DFT results

Pt2PdSe6 (space group P-31m, no. 162), nanosheet, 1 monolayer / PBEsol / calculated lowest direct bandgap 1.168 eV
ScPdAg (space group I4mm, no. 107), Pt replacing Pd, 1 in every 9 substituted / r2SCAN / ΔE_sub -0.6 eV
AuBi2Sb (11-20) (space group R-3m, no. 166), film thickness 10.7 Å / LDA / electron work function 4.5 eV
4Hc-TaSe2 (space group P63mc), C substituting for Se (site 1 of 4), 1 in 24 / rev-vdW-DF2 (remark: doubtful: it includes the strain energy of another functional's geometry) / ΔE_sub 2.7 eV
UScS3 (space group Cmcm, no. 63) / AM05 / density of electronic states g(E) within roughly 0.4 eV on either side of the Fermi level 1.387 states/eV per atom / electron spin polarization in an energy window around EF 81.57 % / highest spin moment of any atom 2.237 μ_B
B2 PdIn / WC / density of electronic states g(E) within roughly 0.4 eV on either side of the Fermi level 0.377 states/eV per atom
Bi2S2Se (space group Immm), (010) surface, 5.5 Å film / TM / IP 5.4 eV
Pt4S6SeTe (space group P3m1) / rev-vdW-DF2 / density of electronic states g(E) within roughly 0.4 eV on either side of the Fermi level 0.249 states/eV per atom